1. P at the (11-22)[1-100] symmetric tilt grain boundary of hcp Ru, solute coverage of one atom per 0.95 nm²: DFT-r2SCAN (remark: not checked against measurements; the host has moments that may be an artifact) free surface segregation energy E_seg (bulk Ru substitutional reference, as-cleaved solute site, exothermic negative) -2.88 eV